Calculations on HfO2, tetragonal, S.G. P42/nmc, cation sites 6.25% Y and 6.25% Nb (clamped to the polar phase's (001) plane at -2% biaxial strain, in its own lowest orientation, one quasi-random Hf28Y2Nb2O64 cell) with r2SCAN+rVV10 (remark: the tetragonal cell is distorted, and is tetragonal only on average) yield an average bond length lav of Nb of 1.911 Å.